Computed values

α-PbO2-type ZnF$_{2}$ was studied in first-order quasi-harmonic phonons in HSE06 (with r2SCAN's k-mesh correction), where its highest directional linear thermal expansivity at room temperature calculated with HSE06 equals 15.5 ppm/°C.